{"compound": "wurtzite GaN", "space_group": "P63mc", "system": "F on N's site next to In on Ga's site, charge +1, spin 1/2, about Cs symmetry, nucleus: F with 3 Ga at 2.06 to 2.10 Å, part of the defect, 2.56 Å from the atom with the most spin", "method": "HSE06", "remark": "this charge is never the stable one; in a test radical the isotropic part was over 25% off the all-electron value", "principal fluorine-19 hyperfine coupling closest to zero [MHz]": 1475, "¹⁹F principal hyperfine coupling constant (intermediate in magnitude) [MHz]": 1478, "principal fluorine-19 hyperfine coupling of greatest magnitude [MHz]": 1806, "core spin-polarization component of the ¹⁹F isotropic HFCC [MHz]": -38.1}
{"compound": "hafnon (hafnium(IV) silicate)", "system": "H_i-F_O pair, charge +1, spin 1/2, about C1 symmetry, nucleus: F with 1 Si at 1.70 Å and 2 Hf at 2.28 to 2.60 Å, part of the defect, 2.01 Å from the atom with the most spin", "method": "HSE06", "remark": "this charge is never the stable one; in a test radical the isotropic part was over 25% off the all-electron value", "principal fluorine-19 hyperfine coupling closest to zero [MHz]": 289, "¹⁹F principal hyperfine coupling constant (intermediate in magnitude) [MHz]": 291, "principal fluorine-19 hyperfine coupling of greatest magnitude [MHz]": 636, "core spin-polarization component of the ¹⁹F isotropic HFCC [MHz]": -73.1}
{"compound": "m-hafnium dioxide", "system": "Mg_Hf-F_O pair, charge 0, spin 1/2, on the O site with 3 Hf at a mean 2.08 Å, about C1 symmetry, nucleus: F with 1 Mg at 2.07 Å and 2 Hf at 2.14 to 2.23 Å, part of the defect, 2.72 Å from the atom with the most spin", "method": "HSE06", "remark": "this charge is never the stable one; in a test radical the isotropic part was over 25% off the all-electron value", "principal fluorine-19 hyperfine coupling closest to zero [MHz]": -1.94, "¹⁹F principal hyperfine coupling constant (intermediate in magnitude) [MHz]": -2.38, "principal fluorine-19 hyperfine coupling of greatest magnitude [MHz]": 17.9, "core spin-polarization component of the ¹⁹F isotropic HFCC [MHz]": -2.55}